{"formula": "Cd7Si", "sg": "P4/mmm", "case": "uniaxial strain ∥ [001]: +1%", "xc": "GGA-PBE", "D(E) averaged from about 0.2 eV below to about 0.2 eV above E_F [states/eV per atom]": 0.355}
{"formula": "TiSiO4", "sg": "Cmmm", "case": "under an applied pressure of 5 GPa", "xc": "GGA-PBEsol", "CBM effective mass [m0]": 0.82}